Simulation summary

Compound & Case & Method & Remark & Infrared intensity per cell for polarization perpendicular to the surface [km/mol] \\
\hline
α-cristobalite SiO$_{2}$(101) surface with 4.9 single silanol groups per nm² & band of the bend of OH bonded to Si (mixed with the Si-O stretch of OH bonded to Si; the lower in wavenumber of 2 such; one mode per cell) at the reacting site before the step O-HfCl3* + NH3 → O-HfCl2(NH2)* + HCl (earlier: HfCl4 binds at O-H and loses Cl as HCl), 1.6 nm² cell & rev-vdW-DF2 & not checked against measurements & 88 \\